## Rb3Ag3Bi2 in #166
r2SCAN results
net moment: 0.00 μB per atom

## Ba3P2F4 in #20
r2SCAN results
net moment: 0.00 μB per atom